{"compound": "Ba3CaFe2O9", "space_group": "P-3m1", "method": "LDA", "largest single-site spin moment (m_max) [Bohr magnetons]": 2.117}
{"compound": "Cs2SrMnI2Br4", "space_group": "I4/mmm", "method": "PBEsol", "largest single-site spin moment (m_max) [Bohr magnetons]": 4.438}